bilayer of GaSe-type Ga2SSe (Se-Ga-Ga-S from the bottom) on PtSe2 midway between AbC AbbA and AbC BccB stacking, stacking listed bottom to top, anions in uppercase, layers strained to a common in-plane lattice constant | HSE06-D3(BJ) on r²SCAN+rVV10 geometries (remark: not checked against measurements; sensitive to the layer spacing, which this method didn't relax) | energy relative to AbC AbbA stacking: 27.95 meV per unit cell
bilayer of GaSe-type Ga2SeTe (Te-Ga-Ga-Se from the bottom) on SnSe2 midway between AbC AbbA and AbC BccB stacking, stacking listed bottom to top, anions in uppercase, layers strained to a common in-plane lattice constant | DFT (LDA) (remark: not checked against measurements; rough, as the gap is nearly or fully closed) | energy relative to AbC AbbA stacking: 27.88 meV per unit cell | interlayer separation measured between the facing planes of atoms: 3.191 Å | electrostatic potential step Δφ across the slab (vacuum above minus below): 163.1 mV